tetragonal TmVTeO6 in P-42_1m was studied in r²SCAN+rVV10, where its shear elastic modulus equals 32 GPa and its Young's modulus (Y) equals 86 GPa.
tetragonal ordered Mg1.5Hg0.5Au in P4/mmm was studied in r²SCAN, where its shear elastic modulus equals 30 GPa and its Young's modulus (Y) equals 79 GPa.
Within r²SCAN, tetragonal LiLuO2 in I4_1/amd is found to have a shear elastic modulus of 66 GPa and a Young's modulus (Y) of 165 GPa.
Within r²SCAN, ilmenite NiTiO3 in R-3 is found to have a shear elastic modulus of 91 GPa and a Young's modulus (Y) of 239 GPa.
Within r²SCAN, monoclinic NaTiVO4 in P2_1/m is found to have a shear elastic modulus of 41 GPa and a Young's modulus (Y) of 105 GPa.
Within r²SCAN, LaAu2Sn in R-3m is found to have a shear elastic modulus of 21.8 GPa and a Young's modulus (Y) of 60 GPa.
Within r²SCAN, cubic CeGdRu6C2 in Fm-3m is found to have a shear elastic modulus of 123 GPa and a Young's modulus (Y) of 313 GPa.
Within r²SCAN, monoclinic Ir3AsS4 in Cc is found to have a shear elastic modulus of 101 GPa and a Young's modulus (Y) of 255 GPa.
tetragonal BaSiAs2 in I-42d was studied in r²SCAN+rVV10, where its shear elastic modulus equals 27 GPa and its Young's modulus (Y) equals 70 GPa.
Within r²SCAN, tetragonal TiMoSn4 in I4/mcm is found to have a shear elastic modulus of 63.9 GPa and a Young's modulus (Y) of 159 GPa.
Within GGA-PBE, LaFe2Al2B in P4/mmm is found to have a shear elastic modulus of 92 GPa and a Young's modulus (Y) of 221 GPa.
Within r²SCAN, Lu7Ir2Te2 in Imm2 is found to have a shear elastic modulus of 35 GPa and a Young's modulus (Y) of 90 GPa.
Within r²SCAN, cubic HfMnNi2 in Fm-3m is found to have a shear elastic modulus of 46 GPa and a Young's modulus (Y) of 126 GPa.
Eu2BeGe3 in P6/mmm was studied in r²SCAN, where its shear elastic modulus equals 52.9 GPa and its Young's modulus (Y) equals 125 GPa.
monoclinic Ag2AuSbTe3 in Cc was studied in r²SCAN+rVV10, where its shear elastic modulus equals 13.4 GPa and its Young's modulus (Y) equals 35.8 GPa.
Within r²SCAN, monoclinic CaBeAs2 in P2_1/m is found to have a shear elastic modulus of 45.3 GPa and a Young's modulus (Y) of 109 GPa.
trigonal Ni3ZnAl2 in P-3m1 (no spin) was studied in r²SCAN, where its shear elastic modulus equals 64 GPa and its Young's modulus (Y) equals 172 GPa.
triclinic Li2Mg(CO3)2 in P-1 was studied in r²SCAN+rVV10, where its shear elastic modulus equals 41 GPa and its Young's modulus (Y) equals 105 GPa.
CsAuBr3 in Pm-3m was studied in r²SCAN, where its shear elastic modulus equals 15 GPa and its Young's modulus (Y) equals 39 GPa.
Within r²SCAN, EuTl in Pm-3m is found to have a shear elastic modulus of 18.9 GPa and a Young's modulus (Y) of 48 GPa.
tetragonal Ca3NpN4 in I4/mmm was studied in r²SCAN, where its shear elastic modulus equals 80.7 GPa and its Young's modulus (Y) equals 199 GPa.
cubic CrF3 in Im-3 was studied in r²SCAN+U, where its shear elastic modulus equals 44.5 GPa and its Young's modulus (Y) equals 103 GPa.
Within r²SCAN+rVV10, β-PbO2 in P4_2/mnm is found to have a shear elastic modulus of 48 GPa and a Young's modulus (Y) of 130 GPa.
CsCl-type ScCu was studied in r²SCAN, where its shear elastic modulus equals 45 GPa and its Young's modulus (Y) equals 116 GPa.
monoclinic CePtAu in C2/m was studied in r²SCAN+rVV10, where its shear elastic modulus equals 28 GPa and its Young's modulus (Y) equals 78 GPa.
YIrPtSi2 in P4/nmm was studied in GGA-PBE, where its shear elastic modulus equals 73 GPa and its Young's modulus (Y) equals 191 GPa.
tetragonal VBO4 in I4_1/amd was studied in GGA-PBE, where its shear elastic modulus equals 161.9 GPa and its Young's modulus (Y) equals 399 GPa.
Within r²SCAN, orthorhombic TiNiSi in Pnma is found to have a shear elastic modulus of 115 GPa and a Young's modulus (Y) of 286 GPa.
Within r²SCAN, tetragonal SrGd2TlN in P4/mmm is found to have a shear elastic modulus of 52.5 GPa and a Young's modulus (Y) of 126 GPa.
Within r²SCAN+rVV10, monoclinic NaTl4O2Br in C2/c is found to have a shear elastic modulus of 9 GPa and a Young's modulus (Y) of 23 GPa.
Within r²SCAN, tetragonal ZrIn3 in I4/mmm is found to have a shear elastic modulus of 54 GPa and a Young's modulus (Y) of 134 GPa.
ScMgCuHg in F-43m was studied in r²SCAN, where its shear elastic modulus equals 34.2 GPa and its Young's modulus (Y) equals 90 GPa.